* ε-Fe5Al8, bismuth replacing iron (13-fold site), substituted fraction x = 1/10: SCAN DOS within ~0.4 eV of EF 0.433 states/eV per atom, spin polarisation of the electronic states near the Fermi level -21.02 %, net spin magnetisation per cell 16.4 μB, maximum spin magnetic moment on a single atom 2.366 μB
* Ti8Ru6CuAg in #42: SCAN+rVV10 DOS within ~0.4 eV of EF 0.570 states/eV per atom
* MgZrRhNi in F-43m: SCAN DOS within ~0.4 eV of EF 0.624 states/eV per atom
* Pd4Ga3Ge in #146, neutral palladium vacancy (next to 5 Ga, 2 Ge and 6 Pd), 32-site supercell: HISS DOS within ~0.4 eV of EF 0.174 states/eV per atom
* Ba2Mg6In in #12: rev-vdW-DF2 DOS within ~0.4 eV of EF 0.646 states/eV per atom
* Ag7Cu2In3 in Pm: PBEsol DOS within ~0.4 eV of EF 0.292 states/eV per atom
* Mg3Cu2Zn2P4 in #164, sulfur replacing phosphorus (3-fold site), substituted fraction x = 1/12: HSE06 DOS within ~0.4 eV of EF 0.139 states/eV per atom
* W2TiMoTe8 in P3m1: r2SCAN DOS within ~0.4 eV of EF 0.225 states/eV per atom
* TaPt2Pd in #59, zirconium replacing tantalum, substituted fraction x = 1/8: PBEsol DOS within ~0.4 eV of EF 0.467 states/eV per atom
* V2AlC MAX phase in #194, manganese replacing vanadium, substituted fraction x = 1/16: HSE06 DOS within ~0.4 eV of EF 0.404 states/eV per atom
* B20 NiSi, cadmium replacing nickel, substituted fraction x = 1/16: PBEsol (remark: doubtful: the average over energy may be far from the value at the Fermi level itself, and can even change the other way) DOS within ~0.4 eV of EF 0.424 states/eV per atom
* In4HgTe3 in #13, neutral indium vacancy (next to 2 Hg and 4 Te), 32-site supercell: LDA DOS within ~0.4 eV of EF 0.380 states/eV per atom
* Ti2Sn in #194, aluminum replacing tin, substituted fraction x = 1/12: PBEsol (remark: doubtful: the average over energy may be far from the value at the Fermi level itself, and can even change the other way) DOS within ~0.4 eV of EF 0.923 states/eV per atom
* MgPdNiO4 in Imma, Pt substituting for Pd, 1 in 4: LDA DOS within ~0.4 eV of EF 0.365 states/eV per atom, spin polarisation of the electronic states near the Fermi level 27.98 %, net spin magnetisation per cell 7.437 μB, maximum spin magnetic moment on a single atom 1.389 μB
* ordered Cu3In0.5Ga0.5 in #187: LDA DOS within ~0.4 eV of EF 0.310 states/eV per atom
* LaHfAu2Ga2 in #38: HSE06 DOS within ~0.4 eV of EF 0.522 states/eV per atom
* HfPt4Se10 in #164, neutral platinum interstitial, 45-site supercell: HSE06+D3(BJ) DOS within ~0.4 eV of EF 0.096 states/eV per atom
* Hf2Pt9In in P4/mmm: r2SCAN DOS within ~0.4 eV of EF 0.388 states/eV per atom
* TiV2N in #129, neutral vanadium-on-titanium antisite, 32-site supercell: vdW-DF-cx DOS within ~0.4 eV of EF 0.832 states/eV per atom
* TaIrSi in Pnma, Nb substituting for Ta, 1 in 8: optPBE-vdW DOS within ~0.4 eV of EF 0.327 states/eV per atom
* LaCu2GeSi in #107, bismuth replacing silicon, substituted fraction x = 1/5: N12 DOS within ~0.4 eV of EF 0.282 states/eV per atom
* alpha-FeSi2, cobalt replacing silicon, substituted fraction x = 1/16: HSE06 DOS within ~0.4 eV of EF 0.162 states/eV per atom, spin polarisation of the electronic states near the Fermi level 0.17 %, net spin magnetisation per cell 1.196 μB, maximum spin magnetic moment on a single atom 1.648 μB
* 4H(b)-TaSe2, antimony replacing selenium (site 2 of 2), substituted fraction x = 1/32: BEEF-vdW (remark: doubtful: the cells may differ in a second way, such as a distortion that only some of them made, so their differences needn't come from the stated change) DOS within ~0.4 eV of EF 0.566 states/eV per atom
* TiMoN in #129: SCAN+rVV10 DOS within ~0.4 eV of EF 0.529 states/eV per atom